formula & symmetry & case & functional & magnetic moment [μB per atom] \\
\hline
Pt₄NiCu₅ & P4/mmm, tetragonal & (001)-plane biaxial strain: +2%, cell clamped out of plane & DFT (r2SCAN) & 0.08 \\